DFT results

Within DFT (r2SCAN), Al12Rh4Sr3 (space group P63/mmc, #194) is found to have a shear modulus of 71.4 GPa, a Young's modulus of 175 GPa, a Poisson ratio of 0.23, a density of 4.95 g/cm³, a hydrostatic bulk modulus of 106 GPa and a universal anisotropy index of 0.04.

Within r²SCAN+U, CrF6KSr (space group P-31c, #163) is found to have an other spins edge below the valence band top of 2.30 eV and an other spins edge above the conduction band bottom of 0.85 eV.